First-principles data

| crystal | symmetry | case | functional | remark | result |
|---|---|---|---|---|---|
| delafossite CuGaO₂ | R-3m | (01-12)-oriented surface | r2SCAN meta-GGA | - | energy of adsorption of H₂O at a metal or metalloid ion site -0.69 eV; energy of adsorption of NH₃ at a metal or metalloid ion site -0.92 eV; adsorption energy difference (H₂O minus NH₃) at a metal or metalloid cation site 0.23 eV |
| Pd₄Ag₃ | R-3m | (0001)-oriented surface, slab: large | RPBE | - | O adsorption energy (RPBE) 1.41 eV |
| Li₃NdP₂ | P-3m1 | - | HSE06 hybrid DFT | 4f levels left out | calculated minimum direct band gap 1.39 eV; calculated band gap with SOC 0.62 eV |
| NaBeAs | P4/nmm | - | r2SCAN meta-GGA | - | ΔH_f -0.52 eV atom⁻¹ |
| CuGeSiP3 | Cm | - | r²SCAN+rVV10 | - | calculated VBM–CBM gap 0.00 eV |
| Ag₂Ga₂Te₃S | C2 | neutral silver monovacancy, Ag-rich chemical potentials | r²SCAN+rVV10 | - | energy of formation 0.47 eV |
| AgCuHgSnTe4 | I-4 | interstitial N | r²SCAN, against HSE06's band edges | - | donor depth below E_c 0.15 eV; depth ΔE of the deepest defect level from the closer of E_c and E_v 0.11 eV |
| YZr₂N₃ | P-3m1 | - | r²SCAN+rVV10 | - | volume per atom 12.7 Å³/atom |
| Ag₂Ga₂SeS₃ | C2 | (110)-oriented surface | r2SCAN meta-GGA | - | surface energy per unit area 0.43 J m⁻² |
| wurtzite-stannite Cu₂ZnSiSe₄ | - | - | HSE06 hybrid DFT | - | ΔH_f -0.55 eV atom⁻¹ |
| ordered Hg₀.₂₅Zn₀.₇₅Te | Pmn2₁ | (010)-oriented surface | r2SCAN meta-GGA | - | ionization potential (IP) 5.32 eV |
| RbTi₃Te₅ | P6/mmm | - | r²SCAN+rVV10 | - | volume per atom 29.1 Å³/atom |